Simulation summary

amorphous InGaZnO4 of low density (5.53 g/cm³), Ga atom (bonded to 4 O; 2.93 Å from the defect) at interstitial H (charge -1; as a hydroxyl; nearest metals Zn at 2.6 Å, In at 2.8 Å, Ga at 2.9 Å, Ga at 2.9 Å and In at 3.1 Å) by DFT-r2SCAN (remark: such values missed their lab check; a learned potential made the glass; it may ionize in a larger cell; metals trap two of the electrons, and in HSE06 such forms are almost never as stable as charge +1) => quadrupole coupling C_Q of ⁷¹Ga -24.6 MHz, field-gradient asymmetry η 0.08